Computed values

Crystal	Space group	System	Functional	Remark	Result
LiCrTe2	P-3m1	spins parallel	DFT (PBEsol)	-	atomic volume 22.2 Å³/atom
Ca2ZrPdO6	Fm-3m	-	OFR2	-	harmonic mean of the directional hole effective masses 1.922 m_0
Ag6SbNbS8	P-4m2	-	r2SCAN meta-GGA	-	atomic volume 30.1 Å³/atom
In4P2AsSb	P3m1	-	DFT (PBEsol)	-	bulk elastic modulus 55 GPa
YNiMn	Pmma	-	TM	-	heat of formation 0.06 eV/atom
Hf3Zr2SSe9	P3m1	-	DFT-LDA	doubtful: it includes the strain energy of another functional's geometry	heat of formation -1.42 eV/atom
SrC6	Pm-3m	-	r2SCAN meta-GGA	doubtful	calculated density 3.832 g/cm³; mean C-site bond distance (CN = 5) 1.847 angstrom
Ta7Ni	Im-3m	-	DFT (PBEsol)	-	atomic volume 16.7 Å³/atom